First-principles data

## monoclinic CoInZr3 [No. 12]
r2SCAN meta-GGA results
resistivity times mean free path along worst axis: 55.2 ×10⁻¹⁶ Ω m²

## orthorhombic Al2HfPt [No. 63]
r2SCAN meta-GGA results
resistivity times mean free path along worst axis: 19.8 ×10⁻¹⁶ Ω m²

## tetragonal In2LaSc2 [No. 127]
r2SCAN meta-GGA results
resistivity times mean free path along worst axis: 31.3 ×10⁻¹⁶ Ω m²

## hexagonal Al2La6Rh [No. 189]
r2SCAN meta-GGA results
resistivity times mean free path along worst axis: 49.9 ×10⁻¹⁶ Ω m²